Computed values

## the reaction MoO2Cl2* + Si* → MoO2Cl* + SiCl* on Mo(111)
rev-vdW-DF2 results
remark: this method missed its lab check; the top lies below the separated reactants or products
ETS − EIS, with the reactants adsorbed separately as the initial state: 0.49 eV

## dried a-SiO₂ with strained, exposed Si sites and 1.4 free OH/nm², reaction SiCl4 → SiCl3* + Cl*, 1.45 nm² cell
r2SCAN+rVV10 results
remark: one patch of a glass that a learned potential made; the slab has a lower form
Cl–Si separation at the saddle point for the bond that forms: 2.42 Å
Si–O separation at the saddle point for the bond that forms: 2.16 Å
Si–O separation at the saddle point for the bond that breaks: 1.92 Å
minimum possible magnitude of the transition state's imaginary frequency: 143 1/cm

## InGaZnO₄ with an amorphous structure, O atom (bonded to 1 In, 2 Ga and 1 Zn; 2.52 Å from the defect) at interstitial H (charge -1; as H on metal; nearest metals Ga at 1.8 Å, In at 2.0 Å, Zn at 2.3 Å, Ga at 2.9 Å and In at 3.2 Å)
LAK on r2SCAN geometries results
remark: such values missed their lab check; a learned potential made the glass; usually not the lowest form at this charge; includes a lasting rearrangement of the glass; the sign means little, as η is near 1
C_Q(¹⁷O): -1.14 MHz

## silicon (100)-(2×1) surface whose dimers each carry one NH₂ and one H, with NH₂ always on the same side of the row, etch step (*Si)2(*SiH)Si(NH2) + HF(g) + H2O(g) → (*Si)(*SiH)SiF(NH2) + *SiH + H2O(g) (HF breaking the Si-Si back bond, with H2O as the proton's relay), 1.18 nm² cell
RPBE//r2SCAN+rVV10 results
remark: not checked against measurements
E_coads (both molecules before reaction, negative when bound): -0.59 eV
overall reaction energy (isolated reactants to isolated products): -0.20 eV
ΔE on going from isolated reactants to isolated products at the preferred site among those tested: -0.33 eV
reaction energy before product desorption (relative to isolated reactants): -0.17 eV